According to DFT-PBEsol, orthorhombic Cd$_{2}$Ni$_{3}$Pt$_{3}$ (Pmmm, orthorhombic) (spin polarisation off) has a theoretical E$_{gap}$ of 0.00 eV. At the DD-PBE0 level, rhombohedral HgCd$_{3}$Se$_{4}$ (R3m, rhombohedral) shows a theoretical direct band gap of 0.690 eV. At the WC level, orthorhombic Ag$_{2}$CdMgCs$_{2}$S$_{4}$ (C222, orthorhombic) shows an average electron effective mass of 0.38 mₑ. According to DFT-PBEsol, monoclinic CaCu$_{2}$SiSSe$_{3}$ (Cm, monoclinic) has a bulk elastic modulus of 60 GPa. According to DFT-r2SCAN, orthorhombic Ni$_{2}$Sc$_{7}$Te$_{2}$ (Imm2, orthorhombic) (+1.5% uniaxial deformation along [100]) has a V/N of 21.7 Å³/atom. At the PBEsol+DMFT level, monoclinic CuPbAsS$_{4}$ (C2, monoclinic) shows a largest lasting magnetic moment of any d shell in the paramagnetic regime of 0.044 μ_B, a largest equal-time local magnetic moment of any d shell of 0.431 μ_B and a quasiparticle mass renormalization of 1.004. At the DFT (LDA) level, monoclinic InScLa$_{2}$O$_{6}$ (P2$_{1}$/c, monoclinic) (remark: doubtful) shows an orientationally averaged effective hole mass (harmonic average) of 1.333 mₑ. According to DFT-r2SCAN, trigonal Ga$_{5}$InP$_{2}$Sb$_{4}$ (P3m1, trigonal) (biaxial ε$_{∥}$ = -1.5%, (0001) plane) has an ε$_{zz}$ (z normal to the (0001) plane) of 0.570 %. According to DFT-HSE06, tetragonal Au$_{4}$Ni (I4/mmm, tetragonal) (remark: doubtful: it includes the strain energy of another functional's geometry) has a heat of formation of 0.08 eV per atom. At the DFT-PBEsol level, CrPd9Au2 (I4/mmm) (I4/mmm order with 56% unlike pairs) shows a V/N of 14.9 Å³/atom. According to DFT-PBEsol, orthorhombic B$_{5}$P$_{2}$AsSb$_{2}$ (Imm2, orthorhombic) has a V/N of 14.3 Å³/atom. According to r²SCAN+rVV10, trigonal Sn$_{3}$TiS$_{2}$Se$_{4}$Te$_{2}$ (P3m1, trigonal) has a N(E) within ~0.4 eV of E$_{F}$ of 0.374 states/eV per atom.